{"compound": "Pt6Te5S", "space_group": "R32, rhombohedral", "method": "PBEsol", "remark": "without LO-TO splitting", "ω_max(Γ) [cm^-1]": 168}
{"compound": "CoPt4Zn", "space_group": "P4/mmm", "method": "PBEsol", "remark": "without LO-TO splitting", "ω_max(Γ) [cm^-1]": 251}
{"compound": "Cr2Fe2PtNi3", "space_group": "I4mm, tetragonal", "method": "PET-OMat-S (machine-learned potential)", "remark": "without LO-TO splitting", "ω_max(Γ) [cm^-1]": 278}
{"compound": "Nb2W5", "space_group": "R-3m, rhombohedral", "method": "MACE-MPA-0 (machine-learned potential)", "remark": "without LO-TO splitting", "ω_max(Γ) [cm^-1]": 235}
{"compound": "Ta2WGe2", "space_group": "P4/mbm, tetragonal", "method": "HSE06", "remark": "without LO-TO splitting", "ω_max(Γ) [cm^-1]": 292}
{"compound": "PbMgZn2Te4", "space_group": "P3m1", "method": "PET-MAD-S 1.6 (machine-learned potential)", "remark": "without LO-TO splitting", "ω_max(Γ) [cm^-1]": 262}
{"compound": "La3Zn4Si2", "space_group": "P-62m", "method": "PET-OMAD-S (machine-learned potential)", "remark": "without LO-TO splitting", "ω_max(Γ) [cm^-1]": 269}
{"compound": "ordered Ba0.5Sr0.5AgSb", "space_group": "P-3m1, trigonal", "method": "PET-MAD-S 1.6 (machine-learned potential)", "remark": "without LO-TO splitting", "ω_max(Γ) [cm^-1]": 147}
{"compound": "hexagonal K3Bi", "space_group": "P63/mmc", "system": "at 4 GPa", "method": "r2SCAN", "remark": "without LO-TO splitting", "ω_max(Γ) [cm^-1]": 168}
{"compound": "LaRhP", "space_group": "P63/mmc", "method": "PET-OMAD-S (machine-learned potential)", "remark": "without LO-TO splitting", "ω_max(Γ) [cm^-1]": 306}
{"compound": "LiBiS", "space_group": "P21/m", "method": "rev-vdW-DF2", "remark": "without LO-TO splitting", "ω_max(Γ) [cm^-1]": 359}
{"compound": "C13H16Ru", "space_group": "P-1, triclinic", "system": "P = 6 GPa", "method": "r2SCAN+D3(BJ)", "remark": "without LO-TO splitting", "ω_max(Γ) [cm^-1]": 3270}
{"compound": "Ti4WIn3", "space_group": "P4/mmm", "method": "MACE-MPA-0 (machine-learned potential)", "remark": "without LO-TO splitting", "ω_max(Γ) [cm^-1]": 271}
{"compound": "Ag3TeS3F", "space_group": "R3m, rhombohedral", "method": "r2SCAN", "remark": "without LO-TO splitting", "ω_max(Γ) [cm^-1]": 365}
{"compound": "C26H12F6P2S4", "space_group": "P-1, triclinic", "method": "rVV10", "remark": "without LO-TO splitting", "ω_max(Γ) [cm^-1]": 3145}
{"compound": "RbMnBiCl6", "space_group": "P312, trigonal", "method": "PBEsol", "remark": "without LO-TO splitting", "ω_max(Γ) [cm^-1]": 250}
{"compound": "LaCuAl", "space_group": "P-6m2, hexagonal", "method": "SevenNet-0 (machine-learned potential)", "remark": "without LO-TO splitting", "ω_max(Γ) [cm^-1]": 216}
{"compound": "Rh3Zn2", "space_group": "R-3m, rhombohedral", "method": "MACE-MPA-0 (machine-learned potential)", "remark": "without LO-TO splitting", "ω_max(Γ) [cm^-1]": 182}
{"compound": "LaYZn2Ga2", "space_group": "P-3m1, trigonal", "method": "SevenNet-l3i5 (machine-learned potential)", "remark": "without LO-TO splitting", "ω_max(Γ) [cm^-1]": 182}
{"compound": "Sr2YScCu4Zn4", "space_group": "C2/m, monoclinic", "method": "PET-OMat-S (machine-learned potential)", "remark": "without LO-TO splitting", "ω_max(Γ) [cm^-1]": 201}
{"compound": "ordered InP0.5As0.5", "space_group": "P-4m2, tetragonal", "method": "rev-vdW-DF2", "remark": "without LO-TO splitting", "ω_max(Γ) [cm^-1]": 286}
{"compound": "HfIrCu", "space_group": "Cmcm, orthorhombic", "method": "PBEsol", "remark": "without LO-TO splitting", "ω_max(Γ) [cm^-1]": 240}
{"compound": "PtPd2Ge4", "space_group": "R-3m, rhombohedral", "method": "MACE-MPA-0 (machine-learned potential)", "remark": "without LO-TO splitting", "ω_max(Γ) [cm^-1]": 197}
{"compound": "Ag2CdSiSSe3", "space_group": "Cm, monoclinic", "method": "r2SCAN", "remark": "without LO-TO splitting", "ω_max(Γ) [cm^-1]": 472}